DFT results

Ir(111), with a quarter layer of O in fcc hollows (2×2), O atom (in C4CrO4; bonded to C; one of 3 alike) of reacted Cr(CO)6 (split into C4CrO4 (on Ir), CO2 (with O from the slab, with no bond to the surface) and CO (on Ir)), coverage 0.98 per nm² / r2SCAN on r2SCAN+rVV10 geometries (remark: other products may be lower) / Bader charge of O (ground state): -1.13 e / Bader charge of O (with the core hole, counting its charge): -0.71 e / adsorbate's gain of Bader electrons with the core hole (which overstates the charge transfer): 0.81 / range of the initial-state O 1s shifts over the like atoms (highest less lowest): 0.30 eV
hexagonal La2O3(0001) hydroxylated to 10.0 OH groups/nm², surface O atom (bonded to H and 2 La; donating an H bond to O; 0.1 Å above the adsorbate-free surface's top heavy atom) beside the adsorbed product of the step O-Zr(NEtMe)3* + H2O → O-Zr(NEtMe)2(OH)* + HNEtMe (earlier: Zr(NEtMe)4 binds at O-H and loses NEtMe as HNEtMe), surface concentration Γ = 0.83 nm⁻² / r2SCAN on r2SCAN+rVV10 geometries (remark: one of several forms of this termination; the surface is metastable, as it has a lower form; the product may have lower forms; a little less sure, as it converged slowly) / Bader charge of O (with the core hole, counting its charge): -0.84 e
α-cristobalite SiO2(101) surface with 4.9 single silanol groups per nm², O atom (bonded to C and Zr; accepting an H bond from O; one of 4 alike) of intact adsorbed Zr(OEt)4, surface concentration Γ = 0.61 nm⁻² / r2SCAN on r2SCAN+rVV10 geometries / Bader charge of O (ground state): -1.21 e / Bader charge of O (with the core hole, counting its charge): -0.72 e / adsorbate's gain of Bader electrons with the core hole (which overstates the charge transfer): 0.09 / range of the initial-state O 1s shifts over the like atoms (highest less lowest): 0.19 eV
clean monoclinic HfO2(-111) surface, surface O atom (bonded to H and 2 Hf; 0.1 Å above the adsorbate-free surface's top heavy atom) beside reacted H2Se (split into HSe (on Hf) and H (on O)), surface concentration Γ = 0.76 nm⁻² / r2SCAN on r2SCAN+rVV10 geometries (remark: other products may be lower) / Bader charge of O (ground state): -1.31 e / Bader charge of O (with the core hole, counting its charge): -0.81 e
bare GaAs(110), O atom (bonded to H and C) of intact adsorbed HCOOH, coverage 0.74 per nm² / r2SCAN on r2SCAN+rVV10 geometries / Bader charge of O (ground state): -1.19 e
zircon-type HfSiO4, P(Si)–Vac(O) center, charge +1, atom: O with 1 P at 1.60 Å and 2 Hf at 2.27 Å, 1.6 Å from the defect / DFT (r2SCAN) / Bader charge of O (ground state): -1.47 e / change in the Bader charge of O (from the perfect crystal): 0.01 e
pristine Co(0001), O atom (bonded to H and C) of intact adsorbed tBuCOOH, surface concentration Γ = 1.19 nm⁻² / r2SCAN on r2SCAN+rVV10 geometries / Bader charge of O (ground state): -1.22 e / Bader charge of O (with the core hole, counting its charge): -0.79 e / adsorbate's gain of Bader electrons with the core hole (which overstates the charge transfer): 0.80
monoclinic ZrO2, Mg(Zr)–Y(Zr) center, in the q = -1 charge state / DFT (r2SCAN) / Bader charge of O (one atom 3.1 Å from the defect's centre): -1.37 e / Bader charge of O (mean over 2 atoms 3.2 Å from the defect's centre): -1.32 e / Bader charge of O (mean over 2 atoms 3.9 Å from the defect's centre): -1.37 e / Bader charge of Zr (one atom 4.4 Å from the defect's centre): 2.65 e / Bader charge of Zr (one atom 4.7 Å from the defect's centre): 2.66 e
(111)-oriented bixbyite In2O3 with a bare surface, O atom (in HO2; bonded to H and O, and to In of the surface) of reacted H2O2 (split into HO2 (on In) and H (on O)), surface concentration Γ = 0.56 nm⁻² / r2SCAN on r2SCAN+rVV10 geometries (remark: other products may be lower; less sure, as electrons probably drifted into a level that the hole pulls down) / Bader charge of O (with the core hole, counting its charge): -0.50 e / adsorbate's gain of Bader electrons with the core hole (which overstates the charge transfer): 0.38
O(2×1)/W(110) with threefold-hollow adsorption at θ_O = 0.5, O atom (in CO; bonded to C) of reacted Mo(CO)6 (split into C5MoO5 (on O) and CO (on W)), surface concentration Γ = 0.88 nm⁻² / r2SCAN on r2SCAN+rVV10 geometries (remark: other products may be lower) / Bader charge of O (ground state): -1.13 e / Bader charge of O (with the core hole, counting its charge): -0.74 e / adsorbate's gain of Bader electrons with the core hole (which overstates the charge transfer): 1.00
β-Ga2O3 [C2/m], Br on O's site, charge +1, on the O site with 3 Ga at 1.84 to 1.94 Å, atom: O with 4 Ga at 1.89 to 2.08 Å, 3.0 Å from the defect / DFT (r2SCAN) / Bader charge of O (ground state): -1.30 e / change in the Bader charge of O (from the perfect crystal): 0.01 e
α-quartz GeO2 [P3121], Ti on Ge's site, charge 0 / DFT (r2SCAN) / Bader charge of O (mean over 4 atoms 1.8 Å from the defect's centre): -1.19 e / Bader charge of Ge (mean over 4 atoms 3.2 Å from the defect's centre): 2.51 e / Bader charge of O (mean over 4 atoms 3.4 Å from the defect's centre): -1.26 e / Bader charge of O (mean over 2 atoms 3.7 Å from the defect's centre): -1.26 e / Bader charge of O (one atom 4.1 Å from the defect's centre): -1.26 e
clean InP(110), O atom (bonded to H and O) of intact adsorbed H2O2, surface concentration Γ = 0.68 nm⁻² / r2SCAN on r2SCAN+rVV10 geometries (remark: at best metastable, as a reacted form is lower) / Bader charge of O (ground state): -0.58 e
clean Ge(100)-p(2×2) with buckled dimers, O atom (bonded to C, and to Ge of the surface) of intact adsorbed EtCOOH, surface concentration Γ = 0.78 nm⁻² / r2SCAN on r2SCAN+rVV10 geometries / Bader charge of O (ground state): -1.23 e
amorphous InGaZnO4 with 6.9 OH per nm², surface O atom (bonded to H and Ga, and to Ga of the adsorbate; donating an H bond to O; 1.7 Å below the adsorbate-free surface's top heavy atom) beside the adsorbed product of the step O-Ga(NMe2)2* + H2O → O-Ga(NMe2)(OH)* + HNMe2 (earlier: Ga(NMe2)3 monomer binds at O-H and loses NMe2 as HNMe2), coverage 0.86 per nm² / r2SCAN on r2SCAN+rVV10 geometries (remark: one small patch, and a learned potential made the glass; the surface is metastable, as it has a lower form; the product may have lower forms) / Bader charge of O (ground state): -1.34 e / Bader charge of O (with the core hole, counting its charge): -0.94 e
surface-hydroxylated anatase TiO2(001) (4.7 OH_t/nm²), surface O atom (bonded to 2 Ti, and to Si of the adsorbate; 0.9 Å below the adsorbate-free surface's top heavy atom) beside intact adsorbed Si(nPr)(OMe)3, surface concentration Γ = 0.78 nm⁻² / r2SCAN on r2SCAN+rVV10 geometries (remark: the real surface's full reconstruction is left out) / Bader charge of O (ground state): -1.37 e / Bader charge of O (with the core hole, counting its charge): -0.84 e
TiN(001)/m-HfO2(010)/TiN(001) stack, O atom (bonded to 3 Hf at 2.10 to 2.45 Å and 1 La at 2.29 Å; bonded to the added La; 3.2 Å into the monoclinic HfO2(010) from the electrode's outer plane) at La on Ti's site (1.0 Å outside the electrode's outer plane) in a stack / DFT (r2SCAN) (remark: one small model of the interface; the stack has a lower, rebuilt form; includes a wider rearrangement of the stack) / Bader charge of O (ground state): -1.35 e / gain of electrons on the atom with a core hole (in the bands within about 1 eV of the Fermi level): 0.00
bare zinc-blende ZnS(110), O atom (bonded to H and C; donating an H bond to S) of intact adsorbed acetic acid, coverage 0.82 per nm² / r2SCAN on r2SCAN+rVV10 geometries / Bader charge of O (ground state): -1.20 e / Bader charge of O (with the core hole, counting its charge): -0.73 e / adsorbate's gain of Bader electrons with the core hole (which overstates the charge transfer): 0.21
ordered Hf0.5Zr0.5O2 [Pc, No. 7], C(O)–Sc(Hf) center, polar orthorhombic phase, Hf and Zr in alternate (001) planes, charge -1, on the O site with 2 Hf at 2.04 to 2.13 Å and 1 Zr at 2.17 Å, atom: O with 1 C at 1.53 Å, 1 Sc at 2.07 Å, 1 Zr at 2.11 Å and 1 Hf at 2.77 Å, 1.5 Å from the defect / DFT (r2SCAN) / Bader charge of O (ground state): -1.20 e / change in the Bader charge of O (from the perfect crystal): 0.12 e
ZrSiO4 [I41/amd], vacancy of Si next to interstitial H, charge -3, atom: O with 1 H at 0.98 Å and 2 Zr at 2.05 to 2.18 Å, 1.0 Å from the defect / DFT (r2SCAN) / Bader charge of O (ground state): -1.33 e / change in the Bader charge of O (from the perfect crystal): 0.15 e